Task: estimate the DFT-PBEsol result for tetragonal Cu₄FeNi₃ (space group I4/mmm, no. 139) (at 15 GPa).
Answer: density of electronic states g(E) within roughly 0.2 eV on either side of the Fermi level 0.885 states/eV per atom, spin polarization near E_F -42.87 % and largest local spin magnetic moment μ_spin 2.702 Bohr magnetons

Task: estimate the DFT-HSE06 result for cubic Br₆Rb₂Ta (space group Fm3̄m, no. 225).
Answer: theoretical band gap 0.00 eV